Calculated properties

crystal & case & theory & remark & result \\
\hline
an adlayer of atomic O on Si-terminated TiSi(210) (axes b < c < a) & 0.97 nm² cell & rev-vdW-DF2 & - & work function (8.2 per nm²) 5.17 eV; mean Bader charge per adsorbate (8.2 per nm²) -1.42 e \\
gas-phase electron-impact dissociative ionization MoO + e⁻ → Mo⁺ + O + 2e⁻ & - & r²SCAN-D4//ωB97X-D3(BJ) & not checked against measurements & thermochemical threshold energy at 0 K 12.81 eV \\
clean W(110) surface & reaction HfCl4 → HfCl3* + Cl* at a full inhibitor layer of C6H6 (bound by C6H6 → C6H5* + ½ H2; 2.7 per nm²), less one molecule per cell,, 1.48 nm² cell & r²SCAN+rVV10 & not checked against measurements & reaction energy (from the separated reactants to the adsorbed products) -2.89 eV \\
the gas-phase reaction Ru(cyclo[CHCHCHCHN])(EtCp) + SiH(NH2)3 → RuH(EtCp) + Si(NH2)3(cyclo[NCHCHCHCH]) & second reactant: a molecular model of a hydride on nitride; surface modeled: silicon nitride & transition-state theory with Eckart tunneling on ωB97M-V//ωB97X-D3(BJ) & not checked against measurements; in ωB97M-V at 300 °C it's limited by the products' separation, so only an upper bound; another of the model's groups binds in the highest saddle, which may lie too low & log10 of the reaction probability per collision (100 °C, high-pressure limit) -25.1; log10 of the reaction probability per collision (200 °C, high-pressure limit) -19.5; log10 of the reaction probability per collision (300 °C, high-pressure limit) -15.9; log10 of the reaction probability per collision (400 °C, high-pressure limit) -13.4 \\
SiHCl(ads) → SiCl(ads) + H(ads) on the Rh(211) surface & - & rev-vdW-DF2 & this method missed its lab check & activation barrier from the adsorbed reactant 0.10 eV \\
CuAu-type NaBi & r2SCAN structure & r²SCAN + spin-orbit coupling + Boltzmann transport with a constant relaxation time & the same calculation in r2SCAN missed its lab check on Hall coefficients for a constant mean free path; without dispersion, so weakly bound layers or chains may lie too far apart; the lattice has imaginary phonons at 295 K in one or more functionals; a component's sign depends on the scattering that is assumed; so anisotropic that a polycrystal's value can lie far from the mean & ordinary weak-field Hall coefficient at 295 K (negative if electron-like) (field along a) -2.43 ×10⁻¹⁰ m³/C; ordinary weak-field Hall coefficient at 295 K (negative if electron-like) (field along c) -1.20 ×10⁻¹⁰ m³/C; ordinary weak-field Hall coefficient at 295 K (negative if electron-like) (averaged over directions) -2.02 ×10⁻¹⁰ m³/C \\
gas-phase dissociation GaMe2(NSi2H6)⁻ → GaMe2⁻ + NSi2H6 & - & ωB97M-V//ωB97X-D3(BJ) & not checked against measurements & dissociation energy at 0 K 3.63 eV \\
gaseous Mg(OAc)2 & name: bis(acetato)magnesium & binary-encounter-Bethe (BEB) theory on Hartree-Fock orbitals with an ωB97M-V threshold & not checked against measurements & electron-impact ionization rate coefficient (Maxwellian electrons, kT = 2 eV) 1.2e-16 m³/s; electron-impact ionization rate coefficient (Maxwellian electrons, kT = 3 eV) 1.4e-15 m³/s; electron-impact ionization rate coefficient (Maxwellian electrons, kT = 5 eV) 1.2e-14 m³/s; electron-impact ionization rate coefficient (Maxwellian electrons, kT = 10 eV) 8e-14 m³/s \\